{"compound": "NbCrP", "space_group": "Pnma", "system": "(100) surface, ending in P over Cr", "method": "r²SCAN", "work function [eV]": 4.56}
{"compound": "tetragonal LaZn2AlGe", "space_group": "P4/nmm, tetragonal", "system": "(112) slab, ZnGe termination above La2Zn2Al2", "method": "r²SCAN", "work function [eV]": 3.98}
{"compound": "SrMg4Ag2", "space_group": "P42/mnm", "system": "(110) surface, ending in half a plane of Mg over Mg2Ag", "method": "r²SCAN", "work function [eV]": 3.60}
{"compound": "monoclinic HfTe3", "space_group": "P21/m, monoclinic", "system": "(001) slab, 2 Te termination above Hf", "method": "r2SCAN+rVV10", "work function [eV]": 5.04}
{"compound": "ThCoGa", "space_group": "P-62m", "system": "(10-10) surface, ending in Th over Co", "method": "r²SCAN", "work function [eV]": 2.92}
{"compound": "cubic CaPt4Au", "space_group": "F-43m, cubic", "system": "(110) slab, 2 Pt termination above CaPt2Au", "method": "r²SCAN", "work function [eV]": 5.16}
{"compound": "tetragonal NiB", "space_group": "I41/amd, tetragonal", "system": "(110) slab, NiB termination above NiB", "method": "r²SCAN", "work function [eV]": 5.35}
{"compound": "tetragonal Cr3GaN", "space_group": "P-4m2, tetragonal", "system": "(001) slab, Cr termination above N", "method": "r²SCAN", "work function [eV]": 4.20}
{"compound": "hexagonal Y3Sc3NiTe2", "space_group": "P-62m, hexagonal", "system": "(10-10) slab, Y termination above Te", "method": "r²SCAN", "work function [eV]": 3.04}
{"compound": "orthorhombic V5W3", "space_group": "Cmmm, orthorhombic", "system": "(100) slab, 4 V termination above VW3", "method": "r²SCAN", "work function [eV]": 4.66}
{"compound": "cubic Ta4CN3", "space_group": "Pm-3m, cubic", "system": "(111) slab, CN3 termination above 4 Ta", "method": "r²SCAN", "work function [eV]": 5.75}
{"compound": "ZrRhGa", "space_group": "P-62m", "system": "(11-21) surface, ending in 2 Rh over 2 Zr", "method": "r²SCAN", "work function [eV]": 4.12}